First-principles data

Task: estimate the PET-OMAD-S (machine-learned potential) result for hexagonal ordered Nb$_{0.8}$Ta$_{0.2}$N [P$\bar{6}$m2] (+2% uniaxial strain along [0001]).
Answer: strain energy per atom 8.379 meV/atom and uniaxial stress (tension positive) 12.32 GPa

Q: What does DFT-PBEsol give for GaN (+1% biaxial strain in the (0001) plane)?
A: The strain energy per atom is 2.962 meV/atom and the mean in-plane stress σ$_{∥}$ (positive = tensile) is 4.197 GPa.